Computed values

α-Al2O3 (space group R-3c), C on Al's site next to Zr on Al's site / DFT-HSE06 (remark: C_Al–Zr_Al(-3) has rearranged away from the named sites; the host may rearrange around C_Al–Zr_Al(-3); C_Al–Zr_Al(-4) has rearranged away from the named sites; the host may rearrange around C_Al–Zr_Al(-4)) / transition level (3−/4−) above Ev 6.15 eV / transition level (3−/4−) below Ec 1.96 eV
Sc2Te (space group Pnma), (101) face, Sc termination above Sc, Te, Sc, Te and Sc / DFT-r2SCAN / directionally averaged tensile surface stress -0.1 N/m
alpha-BiTaO4, oxygen vacancy, site 8e at 0.14 0.7 0.01, in the growth that favours it most / r²SCAN with HSE06 band edges (remark: further charges may be stable) / formation energy with the Fermi level at midgap 0.46 eV
Ag2CdGeTeSe3 (space group Cm), (110) face, half a plane of Cd termination above Te and, on the other side, half a plane of Cd termination above Se / r²SCAN+rVV10 / averaged surface energy E_surf 0.44 J/m2 / directionally averaged mean tensile surface stress f 0.1 N/m